Crystal & Space group & Functional & Remark & Electron effective mass [m_e] \\
\hline
monoclinic Cs$_4$AuLiAs$_2$ & #12 & PBEsol+D3(BJ) & doubtful & 0.62 \\
tetragonal FrK$_2$TaO$_4$ & #121 & HISS & - & 0.48 \\
CsCaIrH6 & F-43m & rev-vdW-DF2 & - & 0.95 \\
HfTi3Sn2C6 & P3m1 & HSE06 & doubtful & 1.06 \\
half-Heusler ZrNiGe & F-43m & r2SCAN & - & 0.69 \\
orthorhombic Li$_3$NbSe$_2$Te$_2$ & #35 & r2SCAN & - & 1.45 \\
trigonal BaAlSnH & #156 & HSE06 & - & 0.33 \\
orthorhombic ScSbO$_4$ & #65 & mBJ & - & 0.44 \\
monoclinic K$_2$ScInO$_4$ & #10 & PBEsol & - & 0.36 \\
hexagonal ordered MoSe$_{1.5}$Te$_{0.5}$ & #187 & PBEsol+SOC & doubtful & 0.75 \\
Ga5P4Sb & Cm & PBEsol & - & 0.25 \\
monoclinic Ba$_5$SnS$_6$ & #12 & r2SCAN & doubtful & 0.47 \\
cubic Fr$_2$TlScCl$_6$ & #225 & LDA (VWN) & - & 1.50 \\
AlSiO3 & P-31m & PBEsol+D3(BJ) & - & 1.07 \\
rhombohedral Mg$_4$HgSSe$_4$ & #160 & r2SCAN & - & 0.18 \\
orthorhombic Al$_4$TiSnO$_{10}$ & #38 & PBEsol & - & 4.30 \\
triclinic Li$_2$ReBr$_5$Cl & #1 & r²SCAN+rVV10 & not the ground state; doubtful & 1.92 \\
tetragonal Li$_6$S$_2$Se & #139 & TASK & doubtful & 0.39 \\
cubic TlTaF$_6$ & #225 & PBEsol & doubtful: two programs disagree under PBEsol & 3.38 \\
monoclinic Au$_2$MgSiO$_4$ & #12 & r²SCAN+D3(BJ) & - & 0.33 \\
Ba2SiS4 & P21/m & TASK & - & 1.06 \\
orthorhombic CsLi$_2$Sb & #59 & PBEsol & - & 0.24 \\
tetragonal CuGa$_2$PSe$_2$ & #119 & r2SCAN & - & 0.09 \\
monoclinic Ca$_2$AlGaO$_5$ & #8 & SCAN+rVV10 & - & 0.41 \\